Task: estimate the hybrid DFT (HSE06) result for Na2HgF4 in C2/m.
Answer: formation energy from the elements -2.25 eV per atom

Q: What does DFT (r2SCAN) give for Cs4Na4Tl4Bi3Sb in R3m?
A: The formation energy from the elements is -0.40 eV per atom.

Q: What does DFT (r2SCAN) give for cesium tetrafluoroantimonate(III) (CsSbF4) in C2?
A: The formation energy from the elements is -2.72 eV per atom.

Task: estimate the DFT (PBEsol) result for In3PAs2 in Imm2.
Answer: formation energy from the elements -0.19 eV per atom

Task: estimate the DFT (PBEsol) result for Ru2PtGa3 in P4/mmm.
Answer: formation energy from the elements -0.43 eV per atom

Q: What does hybrid DFT (HSE06) give for MgSc2Co in P4/mmm (remark: doubtful: it includes the strain energy of another functional's geometry)?
A: The formation energy from the elements is -0.31 eV per atom.

Q: What does PET-OMAD-S (machine-learned potential) give for SrYAuSe2S in Pm?
A: The formation energy from the elements is -1.52 eV per atom.

Q: What does r²SCAN+SOC give for Ba3Sr2Pd in Immm (remark: doubtful: it includes the strain energy of another functional's geometry)?
A: The formation energy from the elements is -0.22 eV per atom.

Task: estimate the rVV10 result for HfSnS4 in Pmc21.
Answer: formation energy from the elements -1.04 eV per atom

Task: estimate the MS1 result for ordered Al0.375In0.625P in C2/m (remark: doubtful: it includes the strain energy of another functional's geometry).
Answer: formation energy from the elements -0.03 eV per atom

Q: What does r²SCAN+rVV10 give for LaAuCuGa2 in P4/nmm?
A: The formation energy from the elements is -0.61 eV per atom.

Task: estimate the DFT (PBEsol) result for Ga8N3P3Sb2 in Cm.
Answer: formation energy from the elements -0.09 eV per atom

Task: estimate the DFT (LDA) result for a freestanding sheet of InSb3S6 in P21/m (1 layer) (remark: doubtful: it includes the strain energy of another functional's geometry).
Answer: formation energy from the elements -0.26 eV per atom

Task: estimate the hybrid DFT (HSE06) result for ordered KSn2Se0.5S3.5 in P1.
Answer: formation energy from the elements -0.69 eV per atom

Task: estimate the OFR2 result for lead(IV) sulfide (PbS2) in Pa-3 (remark: doubtful: it includes the strain energy of another functional's geometry).
Answer: formation energy from the elements -0.39 eV per atom

Q: What does hybrid DFT (HSE06) give for V5MnRu6 in Cmmm (remark: not the ground state; doubtful: it includes the strain energy of another functional's geometry)?
A: The formation energy from the elements is -0.44 eV per atom.

Q: What does PET-OMAD-S (machine-learned potential) give for Nb2As3 in C2/m?
A: The formation energy from the elements is -0.45 eV per atom.

Q: What does hybrid DFT (HSE06) give for Sc2AlNbO7 in Cm?
A: The formation energy from the elements is -3.29 eV per atom.

Task: estimate the AM05 result for TiVNi2Ge4 in I4/mmm (remark: doubtful: it includes the strain energy of another functional's geometry).
Answer: formation energy from the elements -0.30 eV per atom

Task: estimate the DFT (PBEsol) result for MgCu2In in Fm-3m.
Answer: formation energy from the elements -0.08 eV per atom

Q: What does MACE-MPA-0 (machine-learned potential) give for W2Fe3Si in P63/mmc?
A: The formation energy from the elements is -0.26 eV per atom.

Q: What does r²SCAN+SOC give for ordered CaAuMg1.5Zn0.5Ga in C2?
A: The formation energy from the elements is -0.51 eV per atom.

Task: estimate the r²SCAN+D3(BJ) result for ordered HfTe1.5Se1.5 in Pm.
Answer: formation energy from the elements -0.94 eV per atom

Task: estimate the SevenNet-0 (machine-learned potential) result for ordered LaFeSi0.75Ge1.25 in Cm.
Answer: formation energy from the elements -0.64 eV per atom

Q: What does WC give for molybdenum diarsenide (MoAs2) in Cmc21 (remark: doubtful: it includes the strain energy of another functional's geometry)?
A: The formation energy from the elements is -0.26 eV per atom.

Q: What does r²SCAN+SOC give for Sc5BiSe4 in Immm?
A: The formation energy from the elements is -1.59 eV per atom.

Task: estimate the DFT (PBEsol) result for Rb2TlBr3 in Immm.
Answer: formation energy from the elements -1.54 eV per atom

Task: estimate the DFT (PBEsol) result for Sc8Fe3RuPd4 in I4/mmm.
Answer: formation energy from the elements -0.61 eV per atom

Q: What does TM give for Ca2AgAu3Ge2S4Se4 in P2 (remark: doubtful: it includes the strain energy of another functional's geometry)?
A: The formation energy from the elements is -0.59 eV per atom.

Q: What does DFT (r2SCAN) give for ordered MnAl0.75Ga0.25Ge in I4mm?
A: The formation energy from the elements is -0.18 eV per atom.

Task: estimate the DFT (PBEsol) result for ordered RbAlSe1.5S0.5 in P1.
Answer: formation energy from the elements -1.17 eV per atom

Task: estimate the r²SCAN+D3(BJ) result for InAlS2Se in Cmc21.
Answer: formation energy from the elements -0.99 eV per atom